Calculated properties

PBEsol+DMFT run on MnNi5Fe2 [I4/mmm], -1% biaxial strain in the (001) plane finished: max. long-lived d moment (PM state) = 3.336 μB, maximum instantaneous local moment of a d shell = 3.536 μB
DFT (PBEsol) run on In₄Al₂NAs₅ [P3m1] finished: R at 589 nm = 35.56 %, real part of the complex refractive index at 589 nm = 3.872, k (589 nm) = 0.548, real part of the complex refractive index at 193 nm = 1.240, k (193 nm) = 2.355
r²SCAN+SOC run on WCrSi4C6 [P3m1] finished: DOS near EF (about ±0.4 eV) = 0.191 states/eV per atom, highest spin moment of any atom = 2.190 μB, largest absolute orbital contribution to an atom's magnetic moment = 0.014 μB
HSE06 hybrid DFT run on Pd3Cu7 [C2/m] finished: ΔEf = -0.17 eV/atom
PET-OMat-S (machine-learned potential) run on Al₂IrCrO₈ [Cmmm] finished: volume per atom = 9.9 Å³ per atom
rigid-ion Morse (force field) run on BaCaAl₂O₅ [Cm] finished: lowest zone-center optical phonon frequency (negative if imaginary) = -114.9 1/cm
PBE0 run on BaMnAs₂O₈ [C2/m] finished: magnetic moment per atom = 0.25 Bohr magnetons per atom
r2SCAN meta-GGA run on UAu2Si2 [I4/mmm] finished: magnetic moment per atom = 0.00 Bohr magnetons per atom
MACE-MPA-0 (machine-learned potential) run on CaTiO₃ [P4/mbm] finished: ΔEf = -3.27 eV/atom [measured: CaTiO3 (β): formation enthalpy = -1660.6 kJ/mol, or -3.4423 eV/atom (298 K)]
r2SCAN meta-GGA run on ScIn₂SiS₂ [C2/c], 4 GPa finished: unit-cell parameter a = 6.593 angstrom, lattice parameter b = 12.60 angstrom, unit-cell parameter c = 6.413 angstrom, mass per unit volume = 4.903 g/cm3, nearest-neighbor distance averaged over all atoms = 2.632 angstrom, shortest bond length from In to its first coordination sphere = 2.683 angstrom
r²SCAN+D3(BJ) run on C₆H₂F₄O₂ [P2₁/c], (010) in-plane biaxial strain of +1% finished: lowest zone-center optical phonon frequency (negative if imaginary) = 42.08 1/cm
r2SCAN meta-GGA run on NbNi7 [P-6m2] finished: C33 = 396.2 GPa, C44 = 65.84 GPa, Poisson's ratio (Hill) = 0.338, speed of sound (longitudinal, polycrystalline) = 6.005 km/s, transverse acoustic velocity vT in polycrystalline form = 2.969 km/s, Debye temperature ΘD from the average sound velocity = 442.9 K
HSE06 hybrid DFT run on Mg₅Zr₃ [I4/mmm], -4.5% (001) biaxial strain, out-of-plane dimension fixed finished: computed Eg = 0.00 eV
DFT-LDA run on MoCo₄Pt [F-43m] finished: magnetic moment per atom = 0.37 Bohr magnetons per atom
DFT (PBEsol) run on K₄NiO₄ [C2/m], nonmagnetic calculation finished: DOS near EF (about ±0.4 eV) = 1.193 states/eV per atom, relative energy E_rel (FM-initialized state taken as zero) = 333.6 meV per Ni atom
LAK run on Sn4SiGe3 [R3m] finished: volume per atom = 30.2 Å³ per atom